Simulation summary

We ran r²SCAN on Li on Ga's site next to Si on Ga's site in wurtzite GaN (P63mc) (charge 0, Cs symmetry, local vibrational mode: the 11th highest of 11, in a phonon gap) (remark: its lab check passed, but had no case like this) and found that its isotope shift of the harmonic wavenumber (³⁰Si in place of ²⁸Si at the defect's Si) is -1.3 cm-1, its isotope shift of the harmonic wavenumber (⁶Li in place of ⁷Li at the defect's Li) is 11.5 cm-1 and its isotope shift of the harmonic wavenumber (¹⁵N in place of ¹⁴N at an N 1.73 Å from the defect's Si) is -1.8 cm-1.
We ran r²SCAN on the $\mathrm{P_{Si}}$-$\mathrm{Cl_{C}}$ associate in 4H-SiC (4H polytype, charge +1, Cs symmetry, local vibrational mode: the 3rd highest of 3, mostly of atoms other than the defect's P, in a phonon gap) (remark: its lab check passed, but had no case like this) and found that its isotope shift of the harmonic wavenumber (¹³C in place of ¹²C at a C 1.81 Å from the defect's P) is -15.5 cm-1.
When the $\mathrm{C_{i}}$-$\mathrm{Al_{C}}$ associate in cubic diamond (C) (charge -2, Cs symmetry, local vibrational mode: the highest of 5 found about its light atoms, mainly a stretch of C-C) is calculated with r²SCAN (remark: the defect has a further local mode, which wasn't calculated), the isotope shift of the harmonic wavenumber (¹³C in place of ¹²C at the defect's C) is -36.6 cm-1 and the isotope shift of the harmonic wavenumber (¹³C in place of ¹²C at a C 1.32 Å from the defect's C) is -30.9 cm-1.
When the $\mathrm{Ga_{Hf}}$-$\mathrm{C_{O}}$ associate in hafnium zirconium oxide (HfZrO$_4$) (Pc) (polar orthorhombic phase, Hf and Zr in alternate (001) planes, charge +3, at a 3-fold site of O, C1 symmetry, local vibrational mode: the 3rd highest of 4) is calculated with r²SCAN (remark: its lab check passed, but had no case like this; the structure may be metastable in r2SCAN), the isotope shift of the harmonic wavenumber (¹³C in place of ¹²C at the defect's C) is -21.0 cm-1.
When the $\mathrm{H_{i}}$-$\mathrm{C_{N}}$ associate in aluminum nitride (AlN) (charge +4, C1 symmetry, local vibrational mode: the 3rd highest of 4, a bend or wag of H across its bond to C) is calculated with r²SCAN (remark: the structure may be metastable in r2SCAN), the isotope shift of the harmonic wavenumber (¹³C in place of ¹²C at the defect's C) is -4.3 cm-1 and the isotope shift of the harmonic wavenumber (¹⁵N in place of ¹⁴N at an N 1.64 Å from the defect's C) is -2.0 cm-1.
When the $\mathrm{Si_{Y}}$-$\mathrm{Ge_{Y}}$ associate in cubic Y$_2$O$_3$ (Ia$\bar{3}$) (charge +2, C1 symmetry, local vibrational mode: the 4th highest of 4 found about its light atoms) is calculated with r²SCAN (remark: its lab check passed, but had no case like this), the isotope shift of the harmonic wavenumber (³⁰Si in place of ²⁸Si at the defect's Si) is -3.5 cm-1.